Calculated properties

* Rb2CuAuO4 in Amm2: DFT-r2SCAN cell volume per atom 21 Å³ per atom
* Zr4Ir4Si3Ge in Pm: DFT-PBEsol cell volume per atom 16 Å³ per atom
* SrLa2Mg3Pd6Hg3 in F222: DFT-r2SCAN cell volume per atom 22 Å³ per atom
* Al3GaTi2O10 in Cm: DFT-PBEsol cell volume per atom 10 Å³ per atom